AgAlPbSe4 (space group I-4) | SCAN | hole mass (harmonic mean over directions) 0.280 m_e
LuWN3 (space group C2/m) | HSE | mean distance from the Lu site to its 7 nearest neighbours 2.392 Å